formula  space group  system  theory  remark  ²⁷Al CQ [MHz]  quadrupolar asymmetry parameter ηQ  Voronoi spin population of the atom [electrons]  s-orbital spin population in the atom's PAW sphere [electrons]  l = 1 component of the spin population in the atom's PAW sphere [electrons]  atomic d spin population ρd (PAW sphere) [electrons]
α-aluminum(III) oxide  R-3c, #167  Cl(O)-V(Al) pair, charge +1, spin 1/2, about C1 symmetry, nucleus: Al with 6 O at 1.82 to 2.01 Å, 1.88 Å from the atom with the most spin  DFT-HSE06  the ground state is unsure  -2.71  0.82  -0.002  -0.002  -0.002  0.001